First-principles data

In2Ga3PAs4 (R3m), (11-20) surface, 6.1 Å film; HSE06+D3(BJ); theoretical E_g 1.00 eV
vacancy-ordered double perovskite Br6Rb2Sn (#225); HSE06@PBE; theoretical E_g 2.21 eV